Simulation summary

Task: estimate the rVV10 result for Sc2Se2Te (R3m, #160).
Answer: calculated smallest direct gap 1.067 eV